{"formula": "F on O's site in amorphous InGaZnO4 (cooled at 3 K/ps)", "case": "at an O site originally bonded to Zn at 1.99 Å, In at 2.03 Å, In at 2.05 Å", "xc": "HISS", "remark": "a learned potential made the glass; not checked against measurements; one site in one model; the ion has left its site, so it's more like an interstitial near a neutral vacancy", "trap depth Ec − Et (1+/1-) [eV]": -0.30}